{"compound": "BeMnB2O6", "space_group": "R-3", "method": "r2SCAN+U", "bulk modulus B_0 [GPa]": 197}
{"compound": "NdOF", "space_group": "F-43m", "method": "HSE06 hybrid DFT", "remark": "4f levels left out", "theoretical minimum direct energy gap [eV]": 6.94, "theoretical band gap with SOC [eV]": 6.86}